Computed values

La₂Pd₆SiB (space group #166) / r2SCAN meta-GGA / electrons per atom (filled shells, Si 3p): 3.0 / band centre from the Fermi level (filled shells, Si 3p): -3.19 eV / electrons per atom (filled shells, B 2p): 2.5 / band centre from the Fermi level (filled shells, B 2p): -4.36 eV